[rev-vdW-DF2//r2SCAN+rVV10] SiMe3Cl adsorbed on fluorinated α-Al2O3(0001), with 15.3 bridging F per nm², 0.73 intact molecules per nm² (remark: not checked against measurements): adsorption energy (negative if bound) = -0.29 eV
[DD-r2SCAN] monoclinic HfO2 in P21/c, Sr on Hf's site, net spin 0 μB at charge 0 and 1 μB at charge -1, in a metastable form at charge 0 (remark: one charge is never the lowest (negative U); the host also self-traps holes; from an extrapolated curve; such barriers missed their lab check, and real ones can be far lower): Marcus capture barrier (hole capture at charge -1) = 0.28 eV
[rev-vdW-DF2] CH3NC(CH3)NCH2* + O* → CH3NC(CH3)NCH* + OH* on Co(0001): C-H distance in the transition state (breaking bond) = 1.45 Å, H-O distance in the transition state (forming bond) = 1.26 Å, magnitude of the transition state's imaginary frequency (rigid slab) = 1499 cm-1, net Bader charge on the adsorbate in the transition state = -1.38 e, zero-point correction to the forward barrier = -0.14 eV
[r2SCAN-D4//ωB97X-D3(BJ)] gas-phase dissociation HNiPr2 → NHiPr + iPr, parent molecule: diisopropylamine (remark: not checked against measurements): bond dissociation energy at 0 K = 3.00 eV